compound; case; method; net Bader charge on the adsorbate [e]; work function change on adsorption [eV]
EtI adsorbed on bare TiN(100); coverage 0.86 per nm², intact; r2SCAN+rVV10; -0.03; -0.28